BiScTe [P4/nmm], (110) surface by r²SCAN+rVV10 -> WF 3.87 eV
S8 Ta3 Ti1 [P2/m] by vdW-DF-cx -> volume 18.7 Å³/atom
C1 Hf1 Mg2 N4 [P3̄m1] by r2SCAN -> formation enthalpy -1.20 eV atom⁻¹
Nb1 O6 Ta1 Zn1 [P1] by r2SCAN -> volume 13.0 Å³/atom
Al1 Be1 In1 S4 [I4̄] by r²SCAN+rVV10 -> magnetic moment 0.00 Bohr magnetons per atom
Ag3 Ge3 P6 Sn2 [I4̄3m], temperature: 900, bands: hse06, carriers: electrons, doping: 19 by r²SCAN's bands fitted to HSE06's (with spin-orbit coupling) -> band gap used in the calculation (HSE06 with spin-orbit coupling) 0.49 eV
Zn5Te4S [Imm2], (152) surface by r²SCAN+rVV10 -> surface energy σ 0.45 J m-2
B4 Nb1 Ti1 [P6/mmm] by r2SCAN -> ρ(300 K) for 8 nm × 8 nm wire from r2SCAN 16.2 μΩ cm
H3 Li2 Pd2 [P4/mmm] by PBEsol -> magnetic moment 0.00 Bohr magnetons per atom
As2 La1 Ni2 [I4/mmm] by r2SCAN -> G-modulus 41 GPa
In5 P6 Tl1 [P31m], bands: hse06, direction: fastest, kelvin: 300, field: 100, length: 50, alpha: 1.11 by ensemble Monte Carlo (on r²SCAN's valleys corrected by HSE06, with an input set by hand) (remark: with an input chosen by hand) -> electron v_avg from x = 0 to 50 nm under an applied field of 100 kV/cm 5.72 10⁷ cm/s, MC-simulated electron mobility μn along the applied field 5900 cm²/(V s)
O1 Pb1 Sr3 [P6₃/mmc], (202̄1)-oriented surface by r2SCAN -> surface energy σ 0.76 J m-2
Br1 Cl5 Cs2 [P2₁/m] by r²SCAN+rVV10 -> density ρ 3.26 g/cm^3, formation energy with respect to competing phases 6 meV/atom, atomization energy per atom 2.53 eV atom⁻¹
B2 WMo by G0W0 from r²SCAN -> τe at 2 eV (G₀W₀) 15.0 fs, mean free path for inelastic scattering of 2 eV electrons at the G0W0 level 8.9 nm, mean free path for inelastic scattering of 5 eV electrons at the G0W0 level 1.8 nm, G0W0 quasiparticle lifetime of holes 2 eV below the Fermi level 16.3 fs, hot-hole inelastic mean free path λh at 2 eV from one-shot GW 8.8 nm
B5 Mg1 O10 Tb1 [P2₁/c] by r2SCAN -> incompressibility 162 GPa
Hf2CBr2 [P-3m1] by r²SCAN+D4 -> formation enthalpy -1.38 eV atom⁻¹
SnS2 [Fd-3m] by HSE06 with spin-orbit coupling -> calculated Eg 2.02 eV [expt.: SnS2 (P-3m1): band gap 2.28 eV (single crystal, 300 K, indirect, XPS and IPES)]
B6 Co1 Li1 Mg1 [Pmma] by PBEsol -> density ρ 3.47 g/cm^3, formation energy with respect to competing phases 77 meV/atom, DOS at EF 0.31 per eV per atom
N1 Tc7 [R3̄], spin-orbit: if heavy by linear response in r²SCAN -> λe-ph 0.99
Al2 As1 Ge1 K1 [P2/m] by r²SCAN+rVV10 -> magnetic moment 0.00 Bohr magnetons per atom
B2 C14 Ca1 [Fmm2], (110)-oriented surface by r2SCAN -> surface energy σ 2.54 J m-2
O8 Si2 Sr2 Th1 [R3̄m] by r²SCAN+rVV10 -> calculated Eg 5.24 eV
Hf1 N4 W2 [Pmc2₁] by r2SCAN -> density ρ 12.66 g/cm^3, formation energy with respect to competing phases 54 meV/atom, atomization energy per atom 7.01 eV atom⁻¹
B1 Co1 La1 N1 [P4/nmm], spin-orbit: if heavy by isotropic Eliashberg theory in r²SCAN -> superconducting transition temperature from isotropic Eliashberg theory 0.0 K
Pb2I3Cl [Pmn21] by rev-vdW-DF2 -> magnetic moment 0.00 Bohr magnetons per atom
In2 N2 Na1 [R3̄m] by r²SCAN+rVV10 -> magnetic moment 0.00 Bohr magnetons per atom
Ba6 Bi3 F8 Sr1 [P4/mmm], wavelength: 633, thickness: 10 by PBEsol, from the optical spectrum -> Drude plasma frequency 3.53 eV
Cr1 O4 W1 [Cmmm] by r²SCAN+U, from the elastic constants -> polycrystalline longitudinal sound velocity 7.27 km/s, S-wave velocity VS of the polycrystalline aggregate 4.00 km/s, ΘD (elastic) 590 K
Sr3Ca2Ge2N6 [C2/c] by r²SCAN with the gap of HSE06, with independent particles -> film k at 193 nm 1.06, n_film(193 nm) 2.33
TlSe-type InGaTe2 [I4/mcm] by r2SCAN -> formation enthalpy -0.36 eV atom⁻¹
Au12 Re3 Ta8 W1 [P4mm] by r2SCAN -> formation enthalpy -0.13 eV atom⁻¹
GaS [Pnma] by TASK -> calculated offset of the lowest direct gap above the band gap from the TASK meta-GGA 0.20 eV